- Ge4S2SeTe (Pmmm): PBEsol ΔHf -0.18 eV per atom
- tungsten telluride, nanosheet: PBEsol ΔHf -0.10 eV per atom
- Al8Se7S (P3m1): optB86b-vdW (remark: doubtful: it includes the strain energy of another functional's geometry) ΔHf -0.76 eV per atom
- Rh3Pb2Se2 (R-3m): r2SCAN ΔHf -0.39 eV per atom
- As4GaIn3 (R3m): PBE ΔHf -0.25 eV per atom
- ClGa2N (P3m1): rVV10 ΔHf -0.42 eV per atom
- GaN3ScY (Imm2): MS2 (remark: doubtful: it includes the strain energy of another functional's geometry) ΔHf -1.21 eV per atom
- Al2CGeMg (P3m1): PET-OMat-S (machine-learned potential) ΔHf 0.13 eV per atom